According to ωB97M-V//ωB97X-D3(BJ), gaseous NbCl5(NHMe2) (name: pentachloro(dimethylamine)niobium) has a niobium 4d content of the orbital containing the added electron in the relaxed negative ion of 69 %, a chlorine 3p content of the orbital containing the added electron in the relaxed negative ion of 25 %, a weight of the relaxed anion's excess-electron orbital outside the span of the occupied free-atom shells of 6 % and a r.m.s. radius of the attached electron's orbital in the geometry-optimised anion of 1.6 angstrom.
According to ωB97M-V//ωB97X-D3(BJ), gaseous NbF4(OiPr) (name: tetrafluoro(isopropoxo)niobium) has a niobium 4d content of the orbital containing the added electron in the relaxed negative ion of 70 %, a fluorine 2p content of the orbital containing the added electron in the relaxed negative ion of 14 %, an oxygen 2p content of the orbital containing the added electron in the relaxed negative ion of 4 %, a weight of the relaxed anion's excess-electron orbital outside the span of the occupied free-atom shells of 10 % and a r.m.s. radius of the attached electron's orbital in the geometry-optimised anion of 1.4 angstrom.